Calculated properties

Formula	Symmetry	System	Method	Calculated electronic band gap [eV]
TiSn2PtS8	Cm	at 1 GPa	DFT-HSE06	0.39